Simulation summary

copper dialuminide (CuAl2) (space group I4/mcm, tetragonal), random distribution of aluminum vacancies, 6.2 per 100 lattice sites, or 9% of the Al sites by PBEsol => typical distance from Cu to the nearest Cu 2.36 Å, typical distance from Cu to the nearest Al 2.51 Å, typical distance from Al to the nearest Al 2.70 Å